Calculated properties

At the r²SCAN+rVV10 level, the band of the C-C stretch of CH3 bonded to C (mixed with the N-C stretch of CH2 bonded to C and N; the 3rd highest in wavenumber of 3 such; 2 modes per cell) at the reacting site after the step Hf(NEtMe)4 → Hf(NEtMe)3* + NEtMe* on bare Si(100), with buckled dimers (p(2×2)) (1.2 nm² cell) (remark: the product may have lower forms) shows a harmonic freq. (intensity-weighted avg.) of 902 cm⁻¹ and a vibrational wavenumber in the harmonic approximation with hydrogen exchanged for deuterium of 747 cm⁻¹. According to PBEsol, the band of the bend of OH bonded to two Hf and Mo (the lower in wavenumber of 2 such; one mode per cell) at the reacting site before the step O-H* + O-MoO2Cl* → (O)2MoO2* + HCl (earlier: MoO2Cl2 binds at O-H and loses Cl as HCl) on hydroxylated monoclinic HfO2(001), with 7.6 bridging OH per nm² (1.1 nm² cell) (remark: such values missed their lab check in r2SCAN+rVV10; less sure, as it couples to atoms that were held) has a harmonic vibrational wavenumber ν̃ of 568 cm⁻¹. According to HSE06-D3(BJ), the band of the bend of OH bonded to Si (the higher in wavenumber of 2 such; one mode per cell) at the reacting site after the step O-HfBr3* + NH3 → O-HfBr2(NH2)* + HBr (earlier: HfBr4 binds at O-H and loses Br as HBr) on hydroxylated (101) face of α-cristobalite SiO2 with 4.9 OH nm⁻² present as single silanols (1.6 nm² cell) (remark: such values missed their lab check in r2SCAN+rVV10; the product may have lower forms) has a harmonic vibrational wavenumber ν̃ of 1137 cm⁻¹. According to PBEsol at r²SCAN's lattice, interstitial H in Cu2O (space group Pn-3m) (charge +1, Cs symmetry, local vibrational mode: the 3rd highest of 6 found about its light atoms, a bend or wag of H across its bond to O) (remark: the structure may be metastable in r2SCAN) has an ω_harm of 800 cm⁻¹. At the rev-vdW-DF2 level, the band of the scissor of NH2 bonded to Hf and Si (3 modes per cell) at the reacting site before the step N-H* + N-HfCl3* → (N)2HfCl2* + HCl (earlier: HfCl4 binds at N-H and loses Cl as HCl) on β-Si3N4(0001) with 6.0 NH2/nm² and 6.0 NH/nm² (1.5 nm² cell) (remark: such values missed their lab check in r2SCAN+rVV10) shows a harmonic freq. (intensity-weighted avg.) of 1518 cm⁻¹. At the r²SCAN+rVV10 level, the band of the symmetric Si-C stretch of CH3 bonded to Si (one mode per cell) at the reacting site after the step O-H* + SiMe3Cl → O-SiMe3* + HCl on (0001)-oriented α-Al2O3 with a hydroxylated surface (15.3 bridging OH sites/nm²) (1.4 nm² cell) (remark: such values missed their lab check in r2SCAN+rVV10; the product may have lower forms; less sure, as it couples to atoms that were held) shows a harmonic vibrational wavenumber ν̃ of 643 cm⁻¹. At the r2SCAN level, a C-on-As substitution paired with a Ga-on-As antisite defect in gallium arsenide (charge +1, Cs symmetry, local vibrational mode: the 3rd highest of 3, mainly a stretch of Ga-C) (remark: the structure may be metastable in r2SCAN; the ground state's spin is unsure) shows an ω_harm of 542 cm⁻¹, a harmonic frequency calculated in the 64-atom host supercell with one k-point of 561 cm⁻¹ and a vibrational frequency in the harmonic approximation with the defect's C labelled as ¹³C rather than ¹²C of 522 cm⁻¹. According to PBEsol, the band of the antisymmetric Si-C stretch of CH3 bonded to Si (mixed with the rock of CH3 bonded to Si; the higher in wavenumber of 2 such; 2 modes per cell) at the reacting site after the step SiMe3(NMe2) → SiMe3* + NMe2* on clean GaN(10-10) (1.0 nm² cell) (remark: the product may have lower forms) has a harmonic freq. (intensity-weighted avg.) of 663 cm⁻¹. At the r2SCAN level, Be on In's site next to P on In's site in zinc-blende InP (space group F-43m) (charge 0, Cs symmetry, local vibrational mode: the highest of 13 found about its light atoms) (remark: further local modes may be missing) shows an ω_harm of 476 cm⁻¹ and a harmonic frequency calculated in the 64-atom host supercell with one k-point of 472 cm⁻¹. At the rev-vdW-DF2 level, the band of the scissor of CH2 bonded to C and three Mo (one mode per cell) at the reacting site before the step Et* → CH2=CH2* + H* (earlier: Et is adsorbed alone) on clean (110) surface of molybdenum (1.1 nm² cell) (remark: such values missed their lab check in r2SCAN+rVV10) shows a harmonic vibrational wavenumber ν̃ of 1272 cm⁻¹. At the PBEsol at r²SCAN's lattice level, a Cl-on-C substitution paired with a Si-on-C antisite defect in 4H-silicon carbide (4H polytype, charge +2, Cs symmetry, local vibrational mode: the 2nd highest of 2, in a phonon gap) (remark: its lab check passed, but had no case like this) shows an ω_harm of 666 cm⁻¹. According to r2SCAN, a C self-interstitial paired with a C self-interstitial in cubic carbon (space group Fd-3m, #227) (charge 0, C1 symmetry, further mode above the host's phonon bands: the highest of 8 calculated, largest on a C with 4 C as neighbours) (remark: the defect has a further local mode, which wasn't calculated) has an ω_harm of 1505 cm⁻¹.